Simulation summary

| crystal | space group | theory | result |
|---|---|---|---|
| InAl3Bi4 | I-42m | r2SCAN meta-GGA | volume 33.7 Å^3/atom |
| AgSc2AsTe2 | R-3m | r2SCAN+rVV10 | bulk modulus 69 GPa |
| Cs2GaSb2 | Pnma | HSE06 hybrid DFT | calculated band-gap energy 1.51 eV |
| CoRh3O6 | R3 | r2SCAN meta-GGA | bulk modulus 257 GPa |
| TiP2O7 | Fdd2 | r2SCAN+rVV10 | net spin moment 0.00 μB/atom |
| DyBiO4 | I41/a | HSE06 hybrid DFT | volumetric mass density 9.20 g/cc; energy relative to competing phases 22 meV atom⁻¹ |
| Sc2Os3Al | P6_3/mmc | r2SCAN meta-GGA | volumetric mass density 11.55 g/cc; energy relative to competing phases 37 meV atom⁻¹; crystal binding energy relative to isolated atoms 6.49 eV/atom; electronic DOS g(E_F) 0.87 per eV per atom |
| rock-salt SnAs | Fm-3m | r2SCAN+rVV10, for the best-conducting or the mean polarisation | interband onset energy (interband ε₂ = 1, best-conducting or average polarisation) 1.11 eV |
| Cu3In | Cmcm | DFT-LDA | volumetric mass density 9.66 g/cc; energy relative to competing phases 47 meV atom⁻¹; electronic DOS g(E_F) 0.27 per eV per atom |
| BaIn2O4 | P2_1/c | r2SCAN+rVV10 | volumetric mass density 6.99 g/cc; energy relative to competing phases 25 meV atom⁻¹; crystal binding energy relative to isolated atoms 4.92 eV/atom |
| CsGa2SbTe2 | P-4m2 | r2SCAN+rVV10 with independent particles and HSE06's gap | spread in the absorption edge across light polarizations 0.50 eV; IPA optical dielectric constant 8.33; photovoltaic efficiency limit for an absorber thickness of 500 nm 26.1 %; abs. coeff. (589 nm) 3.71 per μm |
| (113)-oriented Pd5GeSb surface | P4/mmm | r2SCAN+rVV10 | specific surface energy 1.57 J/m² |